DFT results

[TASK on r²SCAN geometries] F-43m SiGe host with manganese incorporated at 1.56% of the germanium lattice positions (3.7×10²⁰ cm⁻³), ordered alloy, periodic array of neutral dopants, at the undoped r2SCAN lattice, no spin-orbit coupling (remark: not checked against measurements; its carriers are neither clearly free nor bound): shift of the conduction band edge on doping (aligned at the host's cores) = 0.018 eV, spectral weight kept by the conduction band edge = 93 %, share of the conduction band edge on Mn = 6.6 %, spin splitting of the conduction band edge (minority minus majority) = -0.065 eV
[RPBE on r²SCAN geometries] orthorhombic Mo2C (molybdenum hemicarbide) (Pbcn), platinum hopping between interstitial positions, axes a < c < b (remark: not checked against measurements; a lower, disordered structure isn't counted): migration barrier (along [001]) = 0.90 eV, migration barrier (in all three dimensions) = 1.74 eV, solution energy at the highest saddle (against bulk Pt) = 6.31 eV
[LAK on r²SCAN geometries] amorphous oxide of In and Zn in the atomic ratio 1:3, Zn atom (with a share of the trapped electrons; neighbours O at 1.92 and 1.94 Å; nearest metal Zn at 2.39 Å; 1.74 Å from the defect) at an O vacancy with one H 3.9 Å away (charge -1; as H on metal; the missing O was bonded to 1 In and 3 Zn; the metals nearest to the vacant site are Zn at 1.5 Å, Zn at 1.7 Å, Zn at 1.8 Å, Zn at 2.6 Å and Zn at 2.9 Å) (remark: such values missed their lab check; a learned potential made the glass; metals trap two of the electrons, and in HSE06 such forms are almost never as stable as charge +1): quadrupole coupling C_Q of ⁶⁷Zn = 45.0 MHz, field-gradient asymmetry η = 0.26
[HSE] wurtzite gallium(III) nitride, cadmium–iron complex (Cd_Ga–Fe_Ga), charge -1, spin 5/2, about Cs symmetry, nucleus: Ga with 4 N at 1.94 to 1.95 Å, 3.19 Å from the atom with the most spin, mean of 2 alike (remark: the isotropic part lacks core polarization): principal ⁶⁹Ga hyperfine value (smallest in size) = 4.38 MHz, principal ⁶⁹Ga hyperfine value (middle in size) = 5.21 MHz, principal ⁶⁹Ga hyperfine value (largest in size) = 7.47 MHz
[PBEsol on r²SCAN geometries] hexagonal TiB2 (titanium diboride) (P6/mmm), vacancy-assisted iron migration, on Ti's site, paired with a vacancy of Ti (remark: the same calculation in r2SCAN missed its lab check; may not be converged with the cell's size): activation energy of diffusion at a fixed vacancy concentration = 5.22 eV
[HISS] a Ge dangling bond (backed by three Ge) near the interface of GeO2 on Ge(001), 0.9 Å into the Ge from interface 1, total charge 0, reaction: Ge-H + NH3 → Ge-NH2 + H2 (remark: one path at one site in one model; an end point may not be fully relaxed; not checked against measurements): energy of the initial state relative to the neutral passivated site alone and NH3 in the gas = 0.64 eV, energy of the final state relative to the neutral passivated site alone and NH3 in the gas = 0.85 eV
[HSE] V_O–2H complex near the interface of a-SiO2 on a-InGaZnO4, 2.2 Å into the amorphous InGaZnO4 from interface 2 (remark: one site in one model; the defect moves or rebonds away from this site; an unsure charge correction; a lower structure may be missing; the passivant doesn't stay bonded at the defect; a nearby site is lower; a lower state of another sort isn't counted; includes a wider rearrangement of the stack; not checked against measurements): binding energy (positive if bound) relative to 2 free H atoms (Fermi level at the VBM of amorphous InGaZnO4) = 10.64 eV, binding energy (positive if bound) relative to 2 free H atoms (Fermi level at mid-gap of amorphous InGaZnO4) = 8.02 eV, binding energy (positive if bound) relative to 2 free H atoms (Fermi level at the CBM of amorphous InGaZnO4) = 5.40 eV
[rev-vdW-DF2] bilayer of GaSe-type Ga2SSe (Se-Ga-Ga-S from the bottom) on PtSe2 in AbC CaaC stacking, sites lettered from the bottom, anions in capitals, strained to a common lattice (remark: not checked against measurements; sensitive to the choice of valence shells): energy relative to AbC AbbA stacking = 75.04 meV per unit cell, interlayer spacing between the facing atomic planes = 3.774 Å
[HSE] monoclinic HfO2 (P21/c), Si on Hf's site next to Si on Hf's site, net spin 1 μB at charge +1 and 0 μB at charge 0 (remark: such values missed their lab check): effective phonon energy (charge +1, along the +1/0 configuration coordinate) = 28 meV, relaxation energy (charge 0, from the geometry of charge +1) = 1.77 eV, Huang Rhys factor (charge 0, from the geometry of charge +1) = 50, effective phonon energy (charge 0, along the +1/0 configuration coordinate) = 32 meV, emission width at 0 K (electron capture at charge +1) = 0.66 eV
[r²SCAN] amorphous In-Zn oxide (In:Zn = 1:5), Zn atom (bonded to 5 O; to 4 O without the defect; 3.94 Å from the defect) at interstitial H (charge -1; as a hydroxyl; nearest metals Zn at 2.3 Å, Zn at 2.3 Å, Zn at 2.6 Å, In at 2.6 Å and In at 2.6 Å) (remark: not checked against measurements; a learned potential made the glass; metals trap two of the electrons, and in HSE06 such forms are almost never as stable as charge +1; without the cell's charged background, about 0.2 eV higher per unit of positive charge; with the core hole its sign may differ): initial-state Zn 1s binding-energy shift (relative to its element's mean in the defect-free film) = -0.21 eV, initial-state Zn 1s binding-energy shift (relative to the same atom without the defect) = -0.35 eV
[HSE] β-carborundum, platinum-for-silicon substitution, net spin 2 μB at charge 0 and 3 μB at charge -1 (remark: the spin is unsure; such energies were too low in their lab check): vertical emission energy if radiative (electron capture at charge 0) = 0.19 eV, vertical photoionization energy (electron release from charge -1) = 0.78 eV, vertical emission energy if radiative (hole capture at charge -1) = 1.45 eV, vertical photoionization energy (hole release from charge 0) = 2.04 eV
[rev-vdW-DF2] a single Pd adatom on bare β-Si3N4(0001) (remark: the same calculation in r2SCAN+rVV10 missed its lab check on metal adatoms; the surface is metastable, as it has a lower form): adsorption energy from the free atom (negative if bound) = -4.049 eV
[r²SCAN on r²SCAN+rVV10 geometries] amorphous Y2O3 network, reaction Y-O + NH3 → Y-NH2 + H-O of one molecule with one Y-O bond, at one 2.12 Å bond picked for a low transition state, with the attacked Y bonded to 5 O, and the leaving O to 4 Y at angles of 96°, 98° and 160° to the bond (remark: barely checked against measurements; a learned potential made the glass; other bonds change too; probably about 0.2 eV too low, to judge by coupled cluster on molecules; the search is unsure in glasses with a metal; the attacked bond doesn't fully break): transition-state energy (relative to the free gas and the empty glass) = 0.14 eV
[r²SCAN+rVV10] HfO2 + 6.25 at.% Nd (cation basis), orthorhombic Pbca, antipolar, with 1.56% of O sites empty to balance the dopant charge, clamped to the polar phase's (111) plane at 0% biaxial strain, in its own lowest orientation, one quasi-random Hf30Nd2O63 cell: effective coordination number of Nd = 6.5, mean bond length of Nd = 2.342 Å, effective coordination number of Hf = 6.7, mean bond length of Hf = 2.132 Å, effective coordination number of O = 3.4, mean bond length of O = 2.137 Å
[r²SCAN] aluminum on the silicon site near the interface of SiO2 on polar-face Al0.25Ga0.75N, 1.7 Å into the amorphous SiO2 from interface 1, the metal face, (0001), of Al0.25Ga0.75N against SiO2, at a site bonded to 4 O (remark: one site in one model; one charge is only metastable; involves a charge at which the stack's own anions bond to each other; the same calculation in HSE06 missed its lab check): transition level above valence band of Al0.25Ga0.75N (+1/0) = -0.14 eV
[PBEsol on rescaled r²SCAN geometries] single S atom inserted into amorphous Ta2N, mean over cells, most stable site half filled in equilibrium with ideal triplet S2 gas (remark: not checked against measurements; a most stable site has a host atom moved to another place, and a lower one may have been missed; a learned potential made the glass): log10 of the gas pressure in bar (25 °C) = -92.8, log10 of the gas pressure in bar (100 °C) = -72.1, log10 of the gas pressure in bar (400 °C) = -35.6